DFT results

## MoOCl₄(ads) on surface-fluorinated α-phase Al₂O₃(0001) with 15.3 bridging F per 100 Å², associative (non-dissociative) adsorption at 0.73 nm⁻²
RPA+rSE@PBEsol//r2SCAN+rVV10 results
remark: not checked against measurements
E_ads (negative for stable adsorption): -0.40 eV